First-principles data

## PbZnS2 (Pmn2_1, orthorhombic)
r2SCAN+rVV10 results
hole mass (harmonic mean over directions): 0.352 m_e

## YNaSTe (R3m, rhombohedral), at the lattice parameters of YInSTe
DFT (PBEsol) results
remark: without LO-TO splitting
highest zone-center phonon: 241 cm⁻¹

## TiNi5Sb (P4/mmm, tetragonal)
PET-OMat-S (machine-learned potential) results
shear modulus (Hill average): 65.86 GPa
Young's modulus (Hill average): 172.8 GPa
elastic constant C11: 205.4 GPa
elastic constant C12: 119.1 GPa
elastic constant C13: 124.1 GPa
elastic constant C33: 233.7 GPa

## HfTa2O4 (I41/amd)
HISS results
volume: 10.9 Å³ per atom

## MgScPt (Cmcm), -3% biaxial strain in the (001) plane
PET-OMat-S (machine-learned potential) results
remark: without LO-TO splitting
highest zone-center phonon: 354 cm⁻¹

## LiRhF4 (Cmmm, orthorhombic), +1.2% uniaxial deformation along [010]
DFT (PBEsol) results
calculated band gap: 1.04 eV

## AgNi2VS4 (P-42m, tetragonal)
r2SCAN meta-GGA results
calculated band gap: 0.00 eV

## Ra2AsPH2 (Pm, monoclinic)
DFT (PBEsol) results
remark: doubtful
mean electronic relative permittivity: 7.362
long-wavelength refractive index (mean over directions): 2.713